Within HSE06 at r²SCAN's lattice, the vacancy–C complex (V<sub>Al</sub>–C<sub>Al</sub>) in alpha-alumina [R-3c, no. 167] (C3 geometry, q = +3) (remark: the ground state's spin is unsure) is found to have an interatomic distance d_C–O from the defect C, averaged over 3 adjacent O atoms of 1.285 Å.